Simulation summary

Crystal  Space group  System  Method  Result
Al  Fm$\bar{3}$m  close-packed B-type step (triangular microfacet) on the (111) surface, one atomic layer in height, derived from (775) without reconstruction, steps separated by terraces of width 15.6 Å  DFT (PBEsol)  lowering of the step energy by relaxation (per period) 43 meV; number of missing neighbours per period (within 3.41 Å, beyond the terraces') 2; step period 2.84 Å; step height 2.32 Å
CoSi$_{2}$  -  type A step (close-packed edge, {100}-type riser) between (111) terraces, cubic fluorite, unreconstructed, terrace termination: full Si-Co-Si layer, step height: one layer, vicinal plane: (113), terrace width: 5.4 Å, edge: second lowest in PBEsol energy at midpoint μ, least coordinated edge atom: Si (CN 5), edge composition: stoichiometric  DFT (PBEsol)  lowering of the step energy by relaxation (per period) 19 meV; number of missing neighbours per period (within 2.76 Å, beyond the terraces') 2.67; step period 3.76 Å; step height 3.07 Å
Rh  Fm$\bar{3}$m  close-packed B-type step (triangular microfacet) on the (111) surface, one atomic layer in height, derived from (331) without reconstruction, steps separated by terraces of width 5.4 Å  DFT (PBEsol)  lowering of the step energy by relaxation (per period) 86 meV; number of missing neighbours per period (within 3.20 Å, beyond the terraces') 2; step period 2.67 Å; step height 2.18 Å
Ir  Fm-3m  B step (close-packed, with a triangular microfacet) on the (111) surface, unreconstructed, one layer high, from the vicinal (775) surface with terraces 14.9 Å wide  DFT (PBEsol)  lowering of the step energy by relaxation (per period) 187 meV; number of missing neighbours per period (within 3.25 Å, beyond the terraces') 2; step period 2.71 Å; step height 2.21 Å
NiSi$_{2}$  -  type A step (close-packed edge, {100}-type riser) between (111) terraces, CaF2 type, unreconstructed, intact Si-Ni-Si terrace layer, step height 1 layer, vicinal plane (223), terrace width 15.4 Å, 3rd lowest-energy edge (PBEsol, midpoint μ), min. CN = 4 at Ni, ΔN_Si = −1 per period vs. bulk + terraces  DFT (PBEsol)  lowering of the step energy by relaxation (per period) 179 meV; number of missing neighbours per period (within 2.80 Å, beyond the terraces') 2.67; step period 3.81 Å; step height 3.11 Å
Mo  Im$\bar{3}$m  ledge along [010] on the (100)-oriented surface, one atomic layer in height, derived from (501) without reconstruction, steps separated by terraces of width 7.8 Å  DFT (PBEsol)  lowering of the step energy by relaxation (per period) 81 meV; number of missing neighbours per period (within 3.25 Å, beyond the terraces') 1; step period 3.13 Å; step height 1.56 Å
MoSi2  -  step along [1-11] on the (110) surface, C11b structure, unreconstructed, one layer high, from the vicinal (2 1 -1) surface with terraces 5.9 Å wide, third lowest-energy edge termination in PBEsol at midway chemical potentials, whose least coordinated atom is Mo with 5 neighbours, with 1 fewer Si atom per period than the crystal and its terraces would have  DFT (PBEsol)  lowering of the step energy by relaxation (per period) 187 meV; number of missing neighbours per period (within 3.13 Å, beyond the terraces') 4; step period 4.52 Å; step height 2.26 Å
TiN  Fm$\bar{3}$m  A step, running along a close-packed direction and exposing a square microfacet, on N-terminated (111) terraces, unreconstructed monolayer-high step on vicinal (113) with 4.3 Å wide terraces, second most favorable edge termination in PBEsol at the midpoint of the chemical potential range, 3-fold Ti as its least coordinated atom, N-deficient by 1.3 atoms per step repeat compared with bulk plus terraces  DFT (PBEsol)  lowering of the step energy by relaxation (per period) -1683 meV; number of missing neighbours per period (within 2.53 Å, beyond the terraces') 0.0; step period 2.98 Å; step height 2.43 Å
Cu  Fm$\bar{3}$m  open [11$\bar{2}$] step on the (111) surface, one atomic layer in height, derived from (465) without reconstruction, steps separated by terraces of width 12.6 Å  DFT (PBEsol)  lowering of the step energy by relaxation (per period) 91 meV; number of missing neighbours per period (within 3.03 Å, beyond the terraces') 4; step period 4.37 Å; step height 2.06 Å
RuAl  Pm-3m  step along [1-10] on the (110) surface, unreconstructed, one layer high, from the vicinal (4 4 -1) surface with terraces 11.9 Å wide, second lowest-energy edge termination in PBEsol at midway chemical potentials, whose least coordinated atom is Ru with 7 neighbours, with 0.5 fewer Al atoms per period than the crystal and its terraces would have  DFT (PBEsol)  lowering of the step energy by relaxation (per period) 305 meV; number of missing neighbours per period (within 3.09 Å, beyond the terraces') 4; step period 4.21 Å; step height 2.11 Å
NiAl  Pm-3m  step along [1-10] on the (110) surface, unreconstructed, one layer high, from the vicinal (4 4 -1) surface with terraces 11.4 Å wide, second lowest-energy edge termination in PBEsol at midway chemical potentials, whose least coordinated atom is Ni with 7 neighbours, with 0.5 fewer Al atoms per period than the crystal and its terraces would have  DFT (PBEsol)  lowering of the step energy by relaxation (per period) 240 meV; number of missing neighbours per period (within 2.98 Å, beyond the terraces') 4; step period 4.05 Å; step height 2.02 Å
Al3Sc  -  A step (close-packed, with a square microfacet) on the (111) surface, L12 structure, unreconstructed, one layer high, from the vicinal (223) surface with terraces 11.6 Å wide, second lowest-energy edge termination in PBEsol at midway chemical potentials, whose least coordinated atom is Al with 7 neighbours, with 0.33 fewer Sc atoms per period than the crystal and its terraces would have  DFT (PBEsol)  lowering of the step energy by relaxation (per period) 24 meV; number of missing neighbours per period (within 3.46 Å, beyond the terraces') 4; step period 5.76 Å; step height 2.35 Å
Co  P63/mmc  close-packed steps (A and B in turn) on the (0001) surface, unreconstructed, one layer high, from the vicinal (01-18) surface with terraces 8.5 Å wide, mean of two alternating steps  DFT (PBEsol)  lowering of the step energy by relaxation (per period) 38 meV; number of missing neighbours per period (within 2.92 Å, beyond the terraces') 2; step period 2.45 Å; step height 1.98 Å
Ru  P6$_{3}$/mmc  [$\bar{1}$2$\bar{1}$0]-oriented step edge, as found on vicinal surfaces inclined toward (0001), on the (10$\bar{1}$1) face, single-height step modelled by the stepped (20$\bar{2}$3) surface without reconstruction, terraces 10.8 Å across ending in two closely spaced planes, edge termination ranked second in stability by PBEsol, whose most undercoordinated atom is 7-coordinate Ru  DFT (PBEsol)  lowering of the step energy by relaxation (per period) 71 meV; number of missing neighbours per period (within 3.15 Å, beyond the terraces') 1.38; step period 2.69 Å; step height 2.04 Å
Pb  Fm$\bar{3}$m  close-packed B-type step (triangular microfacet) on the (111) surface, one atomic layer in height, derived from (332) without reconstruction, steps separated by terraces of width 16.1 Å  DFT (PBEsol)  lowering of the step energy by relaxation (per period) 69 meV; number of missing neighbours per period (within 4.18 Å, beyond the terraces') 2; step period 3.49 Å; step height 2.85 Å